Computed values

Crystal  Symmetry  System  Method  Remark  Result
scheelite gadolinium niobate  -  -  HSE06  -  largest spin moment on one atom 6.843 μB
Cs2NaScCl6 double perovskite  Fm-3m  -1% biaxial strain in the (001) plane  PBEsol  doubtful  hole mass (harmonic mean over directions) 1.609 m_e
SrMgZnSi2  P4_2/mmc  -  PET-OMat-S (machine-learned potential)  -  lowest optical phonon at the zone centre (negative if imaginary) 72.19 cm⁻¹
CsAgAu2Se2  C2/m  -  PBEsol  -  hole mass (harmonic mean over directions) 0.414 m_e; shear modulus (Hill average) 6.90 GPa; Young's modulus (Hill average) 17.50 GPa; Poisson's ratio (Hill average) 0.269; longitudinal speed of sound in a polycrystal 1.745 km/s
Hf2Zr3Se4Te6  Cm  -1.5% uniaxial strain along [100]  rev-vdW-DF2  -  volume 28 Å³/atom
Rb3SbO4  Imm2  on the lattice of Cs3SbO4  SCAN0  -  computed smallest direct gap 4.888 eV
RbYbSe2  R-3m  -  OFR2  -  volume 29 Å³/atom
Fe2Pd3Ni3  Pm  +1.5% biaxial strain in the (001) plane  PBEsol  -  lattice constant a 4.492 Å; lattice constant b 2.675 Å; lattice constant c 8.550 Å; density 10.03 g/cm³; mean distance to the nearest neighbour 2.518 Å; shortest distance from Fe to its first shell of neighbours 2.451 Å
CsRbNaYCl6  F-43m  -0.8% biaxial strain in the (001) plane  PBEsol  -  volume 29 Å³/atom
Au3Mg4  I4/mmm  -  HSE06  -  density of states within about 0.2 eV of the Fermi level 0.269 states/eV per atom
NbMo2S3Se3  P3m1  -0.5% uniaxial strain along [1-100]  r2SCAN+D3(BJ)  -  mean transverse strain 0.116 %
Mn2N  Pnnm  +1% biaxial strain in the (001) plane  MS2  -  net magnetic moment 1.6 μB/atom
CeCO  C2/m  -  MACE-MPA-0 (machine-learned potential)  -  volume 15 Å³/atom
NdIrP  I4_1md  -  MS-B86bl  -  density of states within about 0.2 eV of the Fermi level 0.639 states/eV per atom; spin polarisation near the Fermi level 18.06 %; largest spin moment on one atom 2.738 μB
MgZnS2  Pmc2_1  -1.2% uniaxial strain along [010]  PBEsol  -  mean electron effective mass 0.22 m_e
carbon disulphide  Cmce  at 2 GPa  PET-OMAD-S+D3(BJ) (machine-learned potential)  doubtful: it relaxed to a cell whose proportions differ from the given one's by over 8%  lowest optical phonon at the zone centre (negative if imaginary) 57.99 cm⁻¹